Computed values

beta-Ga₂O₃ (C2/m, no. 12), N-S pair (N(O)–S(O)), charge -1, on the O site with 4 Ga at 1.87 to 2.07 Å and the O site with 3 Ga at 1.84 to 1.94 Å, atom: S with 3 Ga at 2.16 to 2.31 Å, part of the defect by PBEsol ΔSCF on r²SCAN geometries (remark: such values missed their lab check, which had only other elements) → S 2p XPS chemical shift vs. S on the O site (q = 0) -0.65 eV
1L MoS₂ covered by amorphous Al₂O₃, S atom (bonded to 1 S at 2.02 Å and 3 Mo at 2.39 to 2.40 Å; bonded to the added S; 1.4 Å into the monolayer MoS2 from the interface) at S on O's site (charge +2; 0.6 Å into the amorphous Al2O3 from the interface) in a stack by HSE06 ΔSCF on HSE06+D3(BJ) geometries (remark: atoms' shifts narrowly missed their lab check; one small model of the interface; includes a wider rearrangement of the stack; atoms move off their sites) → S 2p core-level shift from the average line within undefected single-layer MoS₂ 2.44 eV
zinc blende GaAs (F4̄3m, no. 216), S-H pair (S(As)–Hᵢ), charge 0, atom: S with 3 Ga at 2.39 Å, part of the defect by r²SCAN ΔSCF (remark: such values missed their lab check, which had only other elements; one k-point can split like atoms by about 0.3 eV) → S 2p XPS chemical shift vs. S on the As site (q = +1) -0.72 eV, S 2p initial-state CLS vs. S_As (q = +1) -0.85 eV, final-state screening term in ΔEB(S 2p) relative to S_As(q = +1) 0.13 eV
monoclinic HfO₂ (P2₁/c, no. 14), In-S pair (In(Hf)–S(O)), charge +3, on the O site with 4 Hf at 2.14 to 2.25 Å, atom: S with 2 O at 1.60 to 1.62 Å, 1 In at 2.59 Å and 3 Hf at 2.67 to 3.28 Å, part of the defect by r²SCAN ΔSCF (remark: such values missed their lab check, which had only other elements) → S 2p XPS chemical shift vs. S on the O site (q = 0) 5.94 eV, S 2p initial-state CLS vs. S_O (q = 0) 5.68 eV, final-state screening term in ΔEB(S 2p) relative to S_O(q = 0) 0.26 eV